Computed values

crystal & space group & case & method & remark & result \\
\hline
stannite Ag2ZnSiSe4 & - & - & HSE06 & - & computed minimum vertical band gap 1.506 eV \\
O2IF & Cc & - & LDA & - & computed minimum vertical band gap 3.070 eV \\
Mg5S3Se2 & Immm & - & HSE06 & - & computed minimum vertical band gap 2.890 eV; harmonic mean of the directional hole effective masses 0.554 m0 \\
Au3VS3Te & R3m & - & DD-RSH-CAM & - & computed minimum vertical band gap 1.529 eV \\
Ca2ZnSb2 & C2/m & - & r²SCAN+SOC & doubtful: the gap is so narrow that the bands may be crossed or inverted & computed minimum vertical band gap 0.166 eV \\
In3Ga3P5As & P3m1 & - & HSE06@PBE & - & computed minimum vertical band gap 1.334 eV \\
K2CdSn intermetallic & Cmcm & - & HSE06 & - & computed minimum vertical band gap 0.661 eV \\
Y2Sc3Ga2N7 (yttrium scandium gallium nitride) & I4mm & - & PBEsol & doubtful: the gap is so narrow that the bands may be crossed or inverted & computed minimum vertical band gap 0.129 eV \\
AgH4WNSe4 & I-4 & - & HSE06+D3 & - & computed minimum vertical band gap 2.299 eV; median energy of optical excitations 5.199 eV \\
ScHfNO2 & I2_12_12_1 & biaxially strained by +1% in the (001) plane & mBEEF & - & computed minimum vertical band gap 3.059 eV \\
MoOCl4 & I4 & - & rev-vdW-DF2 & - & computed minimum vertical band gap 1.365 eV \\
Cs2Rb2KCuSb2 & R-3m & - & vdW-DF-cx & - & computed minimum vertical band gap 0.849 eV \\